DFT results

* HfSn4S2Se8 [P3m1], Ti substituting for Sn (site 2 of 4), 1 in 12: r2SCAN+rVV10 lattice constant a 3.768 Å, lattice constant c 30.78 Å, mean distance from the doped site to its 6 nearest neighbours 2.607 Å, change in volume per atom -0.749 %